With r2SCAN+rVV10, we obtain for a Ni_Zn center in ZnN₆ in P1, No. 1 (on 1 of 4 sublattice sites) a theoretical widest DOS gap near the Fermi level EF of 1.905 eV and a theoretical HOMO-LUMO energy gap ΔEHL of 1.905 eV.
With HSE12, we obtain for K₂H₂FeOF₅ in C2/c, No. 15 a theoretical widest DOS gap near the Fermi level EF of 6.052 eV, a theoretical HOMO-LUMO energy gap ΔEHL of 6.052 eV and a maximum local spin moment of 4.286 μ_B.